Calculated properties

compound & functional & e-ph coupling constant & 300 K electron mean free path [nm] \\
\hline
CsCl-type YZn & DFT-PBEsol & 0.781 & 1.961 \\